{"formula": "ordered Hf₀.₅Zr₀.₅O₂", "sg": "P-1, triclinic", "case": "substitutional Be on the Zr site (BeZr), an ordered alloy", "xc": "r²SCAN", "remark": "this charge state isn't settled", "Be local moment for q = +1 (PAW sphere) [Bohr magnetons]": 0.00}